DFT results

At the PBEsol level, a neutral V_As center in Mg2AsI in P3m1, No. 156 (36-atom simulation cell) (remark: doubtful) shows a net μ_spin per cell of 0.247 Bohr magnetons and a maximum local spin moment of 0.006 Bohr magnetons.
According to PBE, a neutral Ta_i center in NbTa5N3 in Cm, No. 8 (27-site supercell, all Δμ = 0 relative to the elemental phases) has an E_f of 9.29 eV.
At the r2SCAN level, a two-dimensional crystal of SnSTe in P3m1, No. 156 (2L) shows an electronic density of states near the Fermi level (within about 0.2 eV) of 0.254 states/eV per atom.
According to LDA, AlSb in Cmc21 (under +0.5% of biaxial strain in the (11-20) plane) has a calculated width of the largest electronic gap close to EF of 0.957 eV and a calculated energy separation between the highest filled and lowest empty states of 0.957 eV. Measurements on unstrained AlSb (F-43m) find a band gap of 1.63 eV (300 K, bulk).
At the PBEsol level, a neutral O_i center in AlInSc5N7 in Cm, No. 8 (28-atom simulation cell) shows a maximum host-atom displacement Δr_max of 0.503 Å.
At the PBEsol level, the (001) ordered Si0.5Sn0.5 surface in Pmma, No. 51 (H-passivated thin film, t = 18.1 Å) shows a vacuum work function of 4.17 eV.
According to GFN1-xTB (tight binding), ZrS in Pmmn, No. 59 ((100) biaxial strain, ε∥ = +1%) (remark: doubtful: it relaxed to a cell whose proportions differ from the given one's by over 8%) has an electronic density of states near the Fermi level (within about 0.4 eV) of 3.042 states/eV per atom.
According to PET-OMat-S (machine-learned potential), the (11-20) ZnSiP2 surface in P3m1, No. 156 (9.5 Å thick film) has a surface energy per unit area of 0.48 J/m^2.
According to PBEsol, a two-dimensional crystal of SiGe5P6 (remark: doubtful: it includes the strain energy of another functional's geometry) has an E_f of 0.02 eV/atom.
According to r2SCAN, the (001) surface of Cu2MnSn in Cmcm (4.3 Å film) has a magnetic moment of 1.08 μB/atom.
At the PBEsol level, IrMnGe2 in P6/mmm, No. 191 shows an E_f of -0.08 eV/atom.
At the r2SCAN level, a P_Se center (site 1 of 3) in ordered Cd0.8Zn0.2Se in I-4m2, No. 119 (dopant: P, 4%) shows a lattice constant a of 4.240 Å, a cell length c of 30.52 Å, a ⟨dNN⟩ (dopant site, 4-fold coordination) of 2.494 Å and a volume change per atom of -0.555 %.
According to WC, a neutral V_Mo center in Mo2TaTiSi8 in C222, No. 21 (24-site supercell, all Δμ = 0 relative to the elemental phases) (remark: doubtful: it includes the strain energy of another functional's geometry) has an E_f of 2.98 eV.
According to r²SCAN+D3(BJ)-ATM, TaNbWSe4S2 in Cm (remark: doubtful: it includes the strain energy of another functional's geometry) has a ΔH_mix relative to TaNbWS6 (Cm) and TaNbWSe6 (Cm) of -3.773 meV/atom.
At the PBEsol level, GeBi2Se2Te2 in R-3m, No. 166 shows an E_f of -0.08 eV/atom.
At the PBE+D3(BJ) level, a two-dimensional crystal of HfVS4 in P2/m, No. 10 (1-layer-thick film) shows a mean NN distance of 2.424 Å, a thickness excluding van der Waals radii of 2.985 Å, a lattice constant a of 3.424 Å and a lattice parameter b of 5.945 Å.
According to MACE-MPA-0 (machine-learned potential), the (100) MnSTe surface in Pca2_1, No. 29 (5.9 Å thick film) has a surface energy per unit area of 0.23 J/m^2.
At the PBEsol level, the (11-20) surface of InAl2P2As in P3m1 (8.0 Å film) shows an E_vac − E_CBM of 4.25 eV.
At the r2SCAN level, a Ga_Zn center (site 4 of 5) in 15R-ZnS (1 out of 20) (remark: doubtful: the moment doesn't fit the electron count, so bands are partly filled on this k-mesh) shows a net μ_spin per cell of 0.778 Bohr magnetons and a maximum local spin moment of 0.181 Bohr magnetons.
According to r2SCAN, the (100) surface of GeSiO4 in Cmmm (15.3 Å film) has a surface energy per unit area of 1.38 J/m^2.
At the PET-OMat-S (machine-learned potential) level, SnAuNi2 in Fm-3m, No. 225 shows an E_f of -0.12 eV/atom.
At the LDA level, a sheet of H2NiO2 in P-3m1 (3 layers) shows a conduction-band effective mass of 1.58 m0.
At the LDA level, a Ga_Al center (site 1 of 2) in ordered Sc0.5Al0.5N in P-3m1, No. 164 (1 out of 12) (remark: doubtful: it includes the strain energy of another functional's geometry) shows an energy of substitution of 2.52 eV.
According to PBE+D3(BJ), BiSb7Te12 in R3m, No. 160 has a crystal density of 6.794 g/cm^3, a mean NN distance of 3.031 Å, a lattice constant a of 8.576 Å, a cell length c of 29.84 Å, a Bi–neighbour distance averaged over the 6 closest atoms of 3.135 Å and a Sb–neighbour distance averaged over the 6 closest atoms of 3.082 Å.
At the r2SCAN level, ThGe2 in Cmcm, No. 63 shows a mean atomic volume of 23.6 Å³/atom.
At the PBEsol level, a Si_P center in ordered AlP0.25Sb0.75 in Pmm2, No. 25 (biaxial ε∥ = +2% on (001), doping level 1/4) shows a lattice constant a of 4.321 Å, a lattice parameter b of 8.661 Å, a cell length c of 5.862 Å, a ⟨dNN⟩ (dopant site, 4-fold coordination) of 2.477 Å and a volume change per atom of 0.349 %.
At the PET-OMAD-S (machine-learned potential) level, MgPb3 in P-6m2 shows an E_f of -0.01 eV/atom.
According to r²SCAN+rVV10, a neutral Sb_Te center (6-fold site) in GeSb2Se2Te2 in R3m, No. 160 (28-site supercell, all Δμ = 0 relative to the elemental phases) (remark: doubtful: it includes the strain energy of another functional's geometry) has an E_f of -0.67 eV.
At the PBE level, the (11-20) AlGa2PSb2 surface in P3m1, No. 156 (8.4 Å thick film) shows an E_vac − E_CBM of 3.90 eV.
At the PBE level, SnZrGeSi3N8 in Pm, No. 6 shows a conduction-band effective mass of 0.38 m0.
According to PBE+D3(BJ), a Fe_Mo center (next to 6 S) in ordered MoS1.5Se0.5 in Pmn2_1, No. 31 (dopant: Fe, 25%) has a lattice constant a of 3.203 Å, a lattice parameter b of 12.06 Å, a cell length c of 5.456 Å, a ⟨dNN⟩ (dopant site, 6-fold coordination) of 2.287 Å and a volume change per atom of -1.922 %.
At the PBEsol level, the (11-20) CuNiCo surface in P3m1, No. 156 (4.9 Å thick film) shows a surface energy per unit area of 2.50 J/m^2.